EAM (force field) predicts that Ti₆Fe₅Al in No. 71 (under 8 GPa pressure) has a volume of 13.7 Å³ per atom. DFT (PBEsol) predicts that In2Al5P3As4 in R3m has a mean electron mass of 0.33 electron masses. HSE06 hybrid DFT gives La₆IrO₁₂ in No. 148 ((0001) plane strained biaxially by +3%) a largest spin moment on one atom of 1.747 μB and a median energy of the optical transitions of 8.255 eV. PBEsol+SOC predicts that Fe₄IrAl₅ in No. 123 has a net moment of 0.26 μB per atom. LC-ωPBE gives Zn₂Ti₂SnO₈ in No. 12 a bulk modulus of 157 GPa. DFT-LDA predicts that Fe₃N in No. 187 has a theoretical band gap of 0.00 eV. LAK predicts that Ba₂BO₃Br in No. 150 has a mean electron mass of 0.53 electron masses. PET-MAD-S 1.6 (machine-learned potential) gives In₄NPSb₂ in No. 156 a volume of 27.1 Å³ per atom. HSE06 hybrid DFT gives Zn₂HfGeO₆ in No. 146 a theoretical smallest direct gap of 4.466 eV. WC predicts that Au₆InAl in No. 123 has an energy of formation of -0.17 eV per atom. DFT (PBEsol) predicts that Ga₂B₂N₃As in No. 160 has an energy of formation of -0.34 eV per atom. DFT (PBEsol) predicts that Ni₃Co₃Ga₂ in No. 47 has a net moment of 0.60 μB per atom. DFT-LDA predicts that ZrTaW in No. 74 has a density of states within about 0.2 eV of the Fermi level of 1.114 states/eV per atom. r2SCAN meta-GGA predicts that NpBr₄ in No. 141 ((100) plane strained biaxially by +1.5%) has a largest spin moment on one atom of 3.094 μB, an energy relative to the unstrained cell of 2.908 meV/atom and a mean in-plane stress, positive in tension of 0.939 GPa. r2SCAN meta-GGA gives ScZr₂Au₃Al₃ in No. 38 ((001) plane strained biaxially by -1%) a lattice constant a of 4.073 Å, a lattice constant b of 11.66 Å, a lattice constant c of 6.934 Å, a density of 9.071 g/cm³, a mean distance to the nearest neighbour of 2.692 Å and a shortest distance from Zr to its first shell of neighbours of 2.861 Å. DFT-LDA predicts that Ti3NbO8 in Cmmm has a density of states within about 0.4 eV of the Fermi level of 0.747 states/eV per atom, a spin polarisation near the Fermi level of 18.45 % and a largest spin moment on one atom of 0.116 μB. vdW-DF3-opt2 gives Cr₂Al in No. 140 a theoretical band gap of 0.00 eV. PET-OMAD-S (machine-learned potential) predicts that SrAuIn₂Ge in No. 107 has a lowest optical phonon at the zone centre (negative if imaginary) of 48.23 cm⁻¹. PET-OMat-S (machine-learned potential) gives MnRu in No. 74 a volume of 13.4 Å³ per atom. PET-OMat-S (machine-learned potential) predicts that Na₂LiPSe₄ in No. 82 has an energy of formation of -0.76 eV per atom. r2SCAN meta-GGA gives Ca₄Sn₃O₁₀ in No. 139 an energy of formation of -2.47 eV per atom. DFT (PBEsol) gives LiNbO3-type LiTaO₃ (uniaxially strained by +2% along [11̄00], zero transverse strain) (remark: doubtful) a mean electron mass of 0.83 electron masses. r2SCAN+rVV10 predicts that C₁₂H₄Sb₂Se₂ in No. 2 has a density of states within about 0.4 eV of the Fermi level of 0.111 states/eV per atom. SevenNet-l3i5 (machine-learned potential) gives BaBi₂Sc₂O₇ in No. 155 a volume of 21.0 Å³ per atom.